Relaxed structures from a DFT study of SiCl3OH adsorbed on Si-terminated Mo3Si(110) precovered with 11.8 O per nm²

They can include metastable forms and reference structures, such as a clean host or a free molecule. Learned potentials proposed many of the starting structures, and made any amorphous part.

A slab (Cl3HMo48O17Si25), relaxed in rev-vdW-DF2 with the first 32 atoms held:
94
Lattice="11.9807 0 0 -3.9936 11.2955 0 0 0 25" pbc="T T F"
Si 5.99 0 6
Si 9.984 1.412 6
Si 1.997 2.824 6
Si 5.99 4.236 6
Si -1.997 5.648 6
Si 1.997 7.06 6
Si 5.99 8.472 6
Si -1.997 9.884 6
Mo 0.499 0.706 6.865
Mo 3.494 0.706 6.865
Mo -0.499 3.53 6.865
Mo 8.486 3.53 6.865
Mo 4.493 6.354 6.865
Mo 7.488 6.354 6.865
Mo 0.499 9.178 6.865
Mo 3.494 9.178 6.865
Mo 7.987 0.706 7.729
Mo 5.99 2.118 7.729
Mo 3.994 3.53 7.729
Mo 1.997 4.942 7.729
Mo 0 6.354 7.729
Mo -1.997 7.766 7.729
Mo 7.987 9.178 7.729
Mo 5.99 10.589 7.729
Mo 1.498 2.118 8.594
Mo 10.483 2.118 8.594
Mo 6.489 4.942 8.594
Mo 9.485 4.942 8.594
Mo 2.496 7.766 8.594
Mo 5.491 7.766 8.594
Mo -1.498 10.589 8.594
Mo 1.498 10.589 8.594
Si 0.025 4.223 9.427
Si 0.028 0.012 9.49
Si 3.954 1.434 9.476
Si 7.945 2.824 9.456
Si 3.999 5.653 9.457
Si 7.989 7.062 9.48
Si 0.012 8.441 9.469
Si 3.994 9.881 9.489
Mo 9.415 0.665 10.347
Mo 6.467 0.79 10.343
Mo 5.434 3.518 10.293
Mo 2.507 3.558 10.338
Mo 1.472 6.309 10.291
Mo -1.469 6.377 10.336
Mo 6.519 9.233 10.34
Mo -2.514 9.122 10.376
Mo 9.998 3.491 11.005
Mo -0.017 10.562 11.029
Mo 0.02 2.088 11.236
Mo 8.055 4.911 11.196
Mo 6.045 6.295 11.177
Mo 4.019 7.701 11.186
Mo 2.045 9.266 11.182
Mo 2.025 0.674 11.364
Mo 0.487 4.918 12.016
Mo 4.482 2.147 12.123
Mo 3.554 4.956 12.102
Mo 8.537 7.594 12.132
Mo 7.485 10.65 12.134
Mo 7.338 2.074 12.179
Mo -0.542 7.556 12.213
Mo 4.45 10.626 12.16
Si 6.064 4.205 12.741
Si 1.879 7.228 12.698
Si 5.933 8.542 12.706
O 11.274 1.202 13.119
Si 9.876 2.099 13.112
O 8.718 5.661 13.143
O -2.634 10.921 13.149
O 2.74 1.759 13.235
Si 1.562 2.892 13.185
Si 10.08 4.737 13.225
O 3.421 6.831 13.182
O 6.7 7.191 13.218
Si -1.286 9.943 13.227
O 2.597 10.024 13.193
Si 1.222 10.967 13.245
O 8.609 1.093 13.531
O 4.638 3.839 13.544
O 2.023 4.455 13.518
O 5.746 1.222 13.559
O -0.674 5.782 13.606
O -1.904 8.43 13.59
O 6.013 9.929 13.61
O 10.142 3.364 14.272
O -0.032 10.436 14.252
H -0.293 2.98 14.741
O 0.694 2.68 14.814
Si 1.171 2.005 16.3
Cl 0.61 0.067 16.352
Cl 3.163 2.239 16.425
Cl 0.161 3.076 17.692

A slab (Cl3HMo48O17Si25), relaxed in rev-vdW-DF2 with the first 32 atoms held:
94
Lattice="11.9807 0 0 -3.9936 11.2955 0 0 0 25" pbc="T T F"
Si 5.99 0 6
Si 9.984 1.412 6
Si 1.997 2.824 6
Si 5.99 4.236 6
Si -1.997 5.648 6
Si 1.997 7.06 6
Si 5.99 8.472 6
Si -1.997 9.884 6
Mo 0.499 0.706 6.865
Mo 3.494 0.706 6.865
Mo -0.499 3.53 6.865
Mo 8.486 3.53 6.865
Mo 4.493 6.354 6.865
Mo 7.488 6.354 6.865
Mo 0.499 9.178 6.865
Mo 3.494 9.178 6.865
Mo 7.987 0.706 7.729
Mo 5.99 2.118 7.729
Mo 3.994 3.53 7.729
Mo 1.997 4.942 7.729
Mo 0 6.354 7.729
Mo -1.997 7.766 7.729
Mo 7.987 9.178 7.729
Mo 5.99 10.589 7.729
Mo 1.498 2.118 8.594
Mo 10.483 2.118 8.594
Mo 6.489 4.942 8.594
Mo 9.485 4.942 8.594
Mo 2.496 7.766 8.594
Mo 5.491 7.766 8.594
Mo -1.498 10.589 8.594
Mo 1.498 10.589 8.594
Si 0.038 4.217 9.432
Si 0.024 0.014 9.495
Si 3.954 1.437 9.47
Si 7.948 2.816 9.473
Si 4.001 5.64 9.457
Si 7.967 7.056 9.491
Si 0.013 8.446 9.454
Si 3.981 9.899 9.488
Mo 1.462 6.317 10.246
Mo 9.411 0.679 10.345
Mo 6.467 0.765 10.33
Mo 5.453 3.51 10.348
Mo -1.447 6.397 10.331
Mo 2.52 3.585 10.361
Mo -2.527 9.114 10.36
Mo 6.505 9.241 10.352
Mo 10.023 3.505 11.008
Mo 0.007 10.524 11.032
Mo 4.013 7.716 11.127
Mo -0.002 2.082 11.231
Mo 8.086 4.931 11.155
Mo 5.994 6.29 11.237
Mo 2.031 9.213 11.23
Mo 2.025 0.579 11.337
Mo 0.475 4.989 12.048
Mo 4.504 2.022 12.095
Mo 8.506 7.609 12.093
Mo 7.449 10.66 12.135
Mo 7.439 2.058 12.177
Mo 3.414 5.011 12.206
Mo -0.485 7.566 12.191
Mo 4.472 10.704 12.179
Si 1.861 2.879 12.741
Si 2.05 7.105 12.667
Si 5.958 4.276 12.818
Si 5.807 8.497 12.752
O 8.723 5.725 13.064
O -2.659 10.87 13.126
O 11.352 1.258 13.154
O 2.787 1.621 13.225
Si 9.958 2.153 13.234
O 6.718 7.214 13.22
Si -1.29 9.931 13.228
O 2.609 10.036 13.184
Si 10.051 4.769 13.263
Si 1.225 10.946 13.274
O 4.524 3.826 13.52
O -1.883 8.401 13.535
O 8.704 1.093 13.553
O 5.742 1.204 13.554
O 7.201 3.57 13.57
O -0.691 5.839 13.577
O 5.982 9.909 13.603
O 1.87 4.256 13.655
O 10.044 3.454 14.295
O -0.032 10.393 14.254
H 1.686 4.716 15.348
Cl 2.662 7.755 15.499
O 1.647 4.988 16.297
Cl -0.413 7.244 16.59
Si 1.488 6.527 16.727
Cl 2.167 6.744 18.625

A slab (Cl3HMo48O17Si25), relaxed in rev-vdW-DF2 with the first 32 atoms held:
94
Lattice="11.9807 0 0 -3.9936 11.2955 0 0 0 25" pbc="T T F"
Si 5.99 0 6
Si 9.984 1.412 6
Si 1.997 2.824 6
Si 5.99 4.236 6
Si -1.997 5.648 6
Si 1.997 7.06 6
Si 5.99 8.472 6
Si -1.997 9.884 6
Mo 0.499 0.706 6.865
Mo 3.494 0.706 6.865
Mo -0.499 3.53 6.865
Mo 8.486 3.53 6.865
Mo 4.493 6.354 6.865
Mo 7.488 6.354 6.865
Mo 0.499 9.178 6.865
Mo 3.494 9.178 6.865
Mo 7.987 0.706 7.729
Mo 5.99 2.118 7.729
Mo 3.994 3.53 7.729
Mo 1.997 4.942 7.729
Mo 0 6.354 7.729
Mo -1.997 7.766 7.729
Mo 7.987 9.178 7.729
Mo 5.99 10.589 7.729
Mo 1.498 2.118 8.594
Mo 10.483 2.118 8.594
Mo 6.489 4.942 8.594
Mo 9.485 4.942 8.594
Mo 2.496 7.766 8.594
Mo 5.491 7.766 8.594
Mo -1.498 10.589 8.594
Mo 1.498 10.589 8.594
Si 0.039 4.217 9.433
Si 0.023 0.013 9.494
Si 3.954 1.438 9.469
Si 7.949 2.816 9.473
Si 4.001 5.641 9.457
Si 7.967 7.056 9.49
Si 0.014 8.445 9.452
Si 3.98 9.9 9.488
Mo 1.464 6.316 10.249
Mo 9.41 0.679 10.345
Mo 6.466 0.765 10.33
Mo 5.454 3.512 10.348
Mo -1.446 6.396 10.331
Mo 2.521 3.587 10.361
Mo -2.527 9.115 10.358
Mo 6.505 9.241 10.352
Mo 10.022 3.506 11.009
Mo 0.006 10.522 11.03
Mo 4.014 7.717 11.127
Mo -0.005 2.081 11.231
Mo 8.085 4.93 11.156
Mo 5.995 6.29 11.241
Mo 2.029 9.211 11.228
Mo 2.025 0.579 11.334
Mo 4.505 2.024 12.093
Mo 0.473 4.987 12.054
Mo 8.509 7.61 12.089
Mo 7.447 10.658 12.134
Mo 7.437 2.059 12.178
Mo 3.415 5.007 12.21
Mo -0.487 7.566 12.188
Mo 4.471 10.703 12.18
Si 1.86 2.876 12.737
Si 2.047 7.102 12.664
Si 5.956 4.278 12.827
Si 5.796 8.494 12.76
O 8.722 5.724 13.063
O -2.661 10.869 13.123
O 11.351 1.257 13.153
O 2.784 1.616 13.22
Si 9.957 2.153 13.234
O 6.732 7.22 13.208
Si -1.29 9.933 13.223
O 2.607 10.031 13.184
Si 10.053 4.772 13.265
Si 1.227 10.946 13.268
O 4.521 3.794 13.51
O -1.882 8.403 13.533
O 8.703 1.092 13.553
O 5.745 1.202 13.552
O 7.199 3.568 13.575
O -0.692 5.846 13.581
O 5.985 9.908 13.604
O 1.88 4.248 13.657
O 10.042 3.454 14.294
O -0.03 10.391 14.25
H 2.13 4.579 15.372
Cl 4.808 6.531 15.613
Cl 1.779 7.817 15.703
O 2.325 4.872 16.295
Si 2.967 6.328 16.521
Cl 3.153 6.66 18.508

A slab (Cl3HMo48O17Si25), relaxed in rev-vdW-DF2 with the first 32 atoms held:
94
Lattice="11.9807 0 0 -3.9936 11.2955 0 0 0 25" pbc="T T F"
Si 5.99 0 6
Si 9.984 1.412 6
Si 1.997 2.824 6
Si 5.99 4.236 6
Si -1.997 5.648 6
Si 1.997 7.06 6
Si 5.99 8.472 6
Si -1.997 9.884 6
Mo 0.499 0.706 6.865
Mo 3.494 0.706 6.865
Mo -0.499 3.53 6.865
Mo 8.486 3.53 6.865
Mo 4.493 6.354 6.865
Mo 7.488 6.354 6.865
Mo 0.499 9.178 6.865
Mo 3.494 9.178 6.865
Mo 7.987 0.706 7.729
Mo 5.99 2.118 7.729
Mo 3.994 3.53 7.729
Mo 1.997 4.942 7.729
Mo 0 6.354 7.729
Mo -1.997 7.766 7.729
Mo 7.987 9.178 7.729
Mo 5.99 10.589 7.729
Mo 1.498 2.118 8.594
Mo 10.483 2.118 8.594
Mo 6.489 4.942 8.594
Mo 9.485 4.942 8.594
Mo 2.496 7.766 8.594
Mo 5.491 7.766 8.594
Mo -1.498 10.589 8.594
Mo 1.498 10.589 8.594
Si 0.031 4.224 9.431
Si 0.028 0.014 9.491
Si 3.957 1.433 9.474
Si 7.949 2.824 9.459
Si 4.002 5.66 9.46
Si 7.981 7.064 9.478
Si 0.012 8.438 9.467
Si 3.993 9.881 9.495
Mo 9.417 0.667 10.348
Mo 6.474 0.788 10.341
Mo 5.437 3.518 10.298
Mo 2.522 3.575 10.324
Mo 1.466 6.307 10.295
Mo -1.476 6.387 10.33
Mo 6.515 9.239 10.347
Mo -2.522 9.124 10.37
Mo 10.007 3.499 11.01
Mo -0.006 10.547 11.03
Mo -0.009 2.082 11.228
Mo 8.058 4.91 11.194
Mo 6.036 6.296 11.181
Mo 4.013 7.698 11.191
Mo 2.044 9.249 11.2
Mo 2.029 0.611 11.35
Mo 0.439 4.942 12.039
Mo 4.519 2.116 12.131
Mo 8.521 7.605 12.121
Mo 7.475 10.672 12.146
Mo 7.377 2.075 12.169
Mo 3.571 4.973 12.154
Mo -0.555 7.579 12.198
Mo 4.467 10.635 12.166
Si 1.894 2.944 12.716
Si 6.084 4.194 12.746
Si 1.87 7.202 12.703
Si 5.93 8.552 12.712
O 8.7 5.703 13.111
O -2.647 10.911 13.142
O 11.328 1.262 13.153
O 2.787 1.682 13.245
Si 9.919 2.138 13.197
O 3.424 6.828 13.191
O 6.687 7.192 13.21
Si -1.29 9.951 13.245
O 2.611 10.009 13.197
Si 10.041 4.761 13.272
Si 1.24 10.953 13.257
O 8.645 1.094 13.511
O 5.779 1.205 13.551
O 4.666 3.849 13.568
O 1.942 4.352 13.596
O -0.703 5.82 13.595
O -1.91 8.435 13.575
O 6.014 9.938 13.616
O -0.022 10.428 14.248
O 9.942 3.43 14.281
H 1.422 4.615 15.288
Cl 1.416 7.672 15.756
O 1.065 4.678 16.204
Cl -1.473 6.307 16.713
Si 0.557 6.087 16.794
Cl 1.128 6.241 18.738

A slab (Cl3HMo48O17Si25), relaxed in rev-vdW-DF2 with the first 32 atoms held:
94
Lattice="11.9807 0 0 -3.9936 11.2955 0 0 0 25" pbc="T T F"
Si 5.99 0 6
Si 9.984 1.412 6
Si 1.997 2.824 6
Si 5.99 4.236 6
Si -1.997 5.648 6
Si 1.997 7.06 6
Si 5.99 8.472 6
Si -1.997 9.884 6
Mo 0.499 0.706 6.865
Mo 3.494 0.706 6.865
Mo -0.499 3.53 6.865
Mo 8.486 3.53 6.865
Mo 4.493 6.354 6.865
Mo 7.488 6.354 6.865
Mo 0.499 9.178 6.865
Mo 3.494 9.178 6.865
Mo 7.987 0.706 7.729
Mo 5.99 2.118 7.729
Mo 3.994 3.53 7.729
Mo 1.997 4.942 7.729
Mo 0 6.354 7.729
Mo -1.997 7.766 7.729
Mo 7.987 9.178 7.729
Mo 5.99 10.589 7.729
Mo 1.498 2.118 8.594
Mo 10.483 2.118 8.594
Mo 6.489 4.942 8.594
Mo 9.485 4.942 8.594
Mo 2.496 7.766 8.594
Mo 5.491 7.766 8.594
Mo -1.498 10.589 8.594
Mo 1.498 10.589 8.594
Si 0.031 4.227 9.433
Si 0.029 0.015 9.492
Si 3.957 1.432 9.474
Si 7.949 2.824 9.458
Si 4.001 5.66 9.46
Si 7.982 7.064 9.477
Si 0.012 8.437 9.465
Si 3.994 9.881 9.493
Mo 9.418 0.668 10.348
Mo 6.474 0.789 10.339
Mo 5.436 3.518 10.295
Mo 2.518 3.572 10.321
Mo 1.464 6.31 10.301
Mo -1.476 6.387 10.336
Mo 6.515 9.239 10.347
Mo -2.521 9.123 10.37
Mo 10.009 3.498 11.009
Mo -0.007 10.545 11.029
Mo -0.005 2.084 11.232
Mo 8.056 4.91 11.189
Mo 6.038 6.298 11.179
Mo 4.013 7.697 11.189
Mo 2.045 9.251 11.198
Mo 2.029 0.613 11.349
Mo 0.453 4.943 12.048
Mo 4.517 2.116 12.128
Mo 3.566 4.969 12.148
Mo 8.521 7.605 12.121
Mo 7.476 10.672 12.146
Mo 7.375 2.076 12.167
Mo -0.552 7.575 12.207
Mo 4.465 10.633 12.164
Si 1.894 2.946 12.73
Si 6.08 4.197 12.743
Si 1.873 7.216 12.719
Si 5.928 8.553 12.713
O 8.698 5.702 13.107
O -2.646 10.912 13.143
O 11.326 1.26 13.154
Si 9.915 2.13 13.194
O 3.432 6.822 13.176
O 6.685 7.192 13.209
Si -1.288 9.954 13.245
O 2.612 10.018 13.19
O 2.789 1.683 13.25
Si 10.031 4.747 13.256
Si 1.239 10.96 13.252
O 8.64 1.088 13.508
O 5.781 1.211 13.549
O 4.664 3.838 13.561
O 1.953 4.377 13.566
O -0.717 5.799 13.642
O -1.903 8.437 13.58
O 6.015 9.939 13.615
O -0.02 10.433 14.247
O 9.929 3.423 14.275
H -0.004 5.603 15.302
Cl 1.817 8.033 15.738
O 0.304 5.456 16.226
Cl 3.342 5.189 16.5
Si 1.611 6.235 16.76
Cl 1.376 6.642 18.734

A slab (Cl3HMo48O17Si25), relaxed in rev-vdW-DF2 with the first 32 atoms held:
94
Lattice="11.9807 0 0 -3.9936 11.2955 0 0 0 25" pbc="T T F"
Si 5.99 0 6
Si 9.984 1.412 6
Si 1.997 2.824 6
Si 5.99 4.236 6
Si -1.997 5.648 6
Si 1.997 7.06 6
Si 5.99 8.472 6
Si -1.997 9.884 6
Mo 0.499 0.706 6.865
Mo 3.494 0.706 6.865
Mo -0.499 3.53 6.865
Mo 8.486 3.53 6.865
Mo 4.493 6.354 6.865
Mo 7.488 6.354 6.865
Mo 0.499 9.178 6.865
Mo 3.494 9.178 6.865
Mo 7.987 0.706 7.729
Mo 5.99 2.118 7.729
Mo 3.994 3.53 7.729
Mo 1.997 4.942 7.729
Mo 0 6.354 7.729
Mo -1.997 7.766 7.729
Mo 7.987 9.178 7.729
Mo 5.99 10.589 7.729
Mo 1.498 2.118 8.594
Mo 10.483 2.118 8.594
Mo 6.489 4.942 8.594
Mo 9.485 4.942 8.594
Mo 2.496 7.766 8.594
Mo 5.491 7.766 8.594
Mo -1.498 10.589 8.594
Mo 1.498 10.589 8.594
Si 0.032 4.226 9.432
Si 0.027 0.017 9.493
Si 3.958 1.434 9.473
Si 7.949 2.824 9.458
Si 3.998 5.658 9.459
Si 7.983 7.063 9.476
Si 0.013 8.438 9.466
Si 3.995 9.88 9.492
Mo 9.418 0.667 10.347
Mo 6.474 0.79 10.341
Mo 5.436 3.52 10.294
Mo 2.515 3.568 10.332
Mo 1.463 6.306 10.303
Mo -1.475 6.385 10.331
Mo 6.516 9.239 10.346
Mo -2.521 9.123 10.368
Mo 10.008 3.499 11.009
Mo -0.006 10.548 11.028
Mo -0.003 2.089 11.242
Mo 8.056 4.91 11.191
Mo 6.037 6.297 11.18
Mo 4.014 7.696 11.19
Mo 2.049 9.253 11.186
Mo 2.031 0.628 11.339
Mo 0.443 4.936 12.05
Mo 4.516 2.121 12.125
Mo 3.56 4.97 12.148
Mo 8.524 7.607 12.12
Mo 7.473 10.67 12.145
Mo 7.373 2.077 12.168
Mo -0.553 7.562 12.213
Mo 4.46 10.631 12.162
Si 6.076 4.197 12.742
Si 1.87 7.21 12.705
Si 5.93 8.553 12.71
Si 1.867 2.943 12.788
O 11.31 1.249 13.144
O 8.694 5.702 13.106
O -2.639 10.922 13.121
O 2.802 1.684 13.249
Si 9.907 2.132 13.196
O 3.424 6.837 13.189
O 6.686 7.192 13.207
Si -1.295 9.944 13.216
O 2.604 10.004 13.196
Si 1.238 10.955 13.235
Si 10.035 4.758 13.266
O 8.633 1.088 13.509
O 5.772 1.204 13.549
O 4.662 3.837 13.562
O 1.986 4.404 13.565
O -0.715 5.815 13.607
O -1.915 8.437 13.581
O 6.009 9.939 13.613
O 9.92 3.428 14.275
O -0.04 10.455 14.255
H 3.462 0.167 15.722
Cl 0.79 2.487 15.857
Cl -3.482 10.493 16.231
O 3.164 0.671 16.513
Si 1.591 0.844 16.816
Cl 1.353 1.147 18.809
